Computed values

PET-OMat-S+D3(BJ) (machine-learned potential) gives the neutral hydrogen interstitial in B5P2As2Sb (R3m, #160) (30-atom host supercell, chemical potentials taken from the elemental phases) a formation energy E_f of 1.50 eV.
LDA predicts that a neutral Ni-on-Mg antisite in MgNiSi (P4/nmm) (48-atom cell, from the pure elements) (remark: doubtful: it includes the strain energy of another functional's geometry) has a formation energy E_f of 1.11 eV.
r2SCAN+SOC predicts that a neutral native titanium interstitial in ordered Zr0.5Ti0.5Sb (P21, #4) (32-atom host supercell, chemical potentials taken from the elemental phases) (remark: doubtful: it includes the strain energy of another functional's geometry) has a formation energy E_f of 2.85 eV.
r2SCAN+SOC gives neutral platinum on the lanthanum site in LaPt4Zn2Al (R-3m, #166) (32-atom host supercell, chemical potentials taken from the elemental phases) (remark: doubtful: it includes the strain energy of another functional's geometry) a formation energy E_f of 4.43 eV.
HSE06+D3(BJ) predicts that a neutral He interstitial in VBr2 (P-3m1) (27-atom cell, V-rich) (remark: not the ground state; doubtful: it includes the strain energy of another functional's geometry) has a formation energy E_f of 0.36 eV.
PET-OMat-S (machine-learned potential) predicts that a neutral Ti-on-Mo antisite (site 1 of 4) in TiNbMo6 (Amm2) (32-atom cell, from the pure elements) has a formation energy E_f of -0.04 eV.
r2SCAN predicts that a neutral potassium-site vacancy (10-fold site) in K4W2OCl10 (I4/mmm, #139) (34-atom host supercell, chemical potentials taken from the elemental phases) has a formation energy E_f of 2.76 eV.
r2SCAN+rVV10 gives a neutral tellurium-site vacancy (site 10 of 10) in Ta4WTe10 (Cm, #8) (45-atom host supercell, chemical potentials taken from the elemental phases) a formation energy E_f of 2.51 eV.
r2SCAN+D3(BJ)+SOC predicts that a neutral calcium-site vacancy in CaIrPtSi2 (P4/nmm, #129) (30-atom host supercell, chemical potentials taken from the elemental phases) (remark: doubtful: it includes the strain energy of another functional's geometry) has a formation energy E_f of 4.11 eV.
r2SCAN gives neutral yttrium on the gold site in Ba2YAuO6 (Fm-3m, #225) (40-atom host supercell, chemical potentials taken from the elemental phases) a formation energy E_f of -5.34 eV.
PET-OMAD-S (machine-learned potential) gives a neutral platinum-site vacancy (next to 10 Pt and 2 Sb) in Pt7Sb (Fm-3m, #225) (supercell of 32 atoms, under platinum-rich conditions) a formation energy E_f of 0.74 eV.
HSE06 predicts that a neutral Na-on-Ba antisite in NaBa4B3N6 (Im-3m) (28-atom cell, from the pure elements) (remark: doubtful: it includes the strain energy of another functional's geometry) has a formation energy E_f of 3.77 eV.
r2SCAN+SOC predicts that neutral tantalum on the titanium site (site 3 of 3) in Ti3Ta4SiC4 (P3m1, #156) (48-atom host supercell, chemical potentials taken from the elemental phases) (remark: doubtful: it includes the strain energy of another functional's geometry) has a formation energy E_f of 0.71 eV.
r2SCAN predicts that neutral tellurium on the thallium site (8-fold site) in AgTl3Te2 (P21/c, #14) (24-atom host supercell, chemical potentials taken from the elemental phases) has a formation energy E_f of 1.32 eV.
PET-OMat-S+D3(BJ) (machine-learned potential) predicts that a neutral I vacancy in CsVI3 (P63/mmc) (30-atom cell, from the pure elements) (remark: not the ground state) has a formation energy E_f of 3.15 eV.
r2SCAN predicts that neutral rhodium on the palladium site in RhPd2In4 (I4/mmm, #139) (28-atom host supercell, chemical potentials taken from the elemental phases) has a formation energy E_f of 0.03 eV.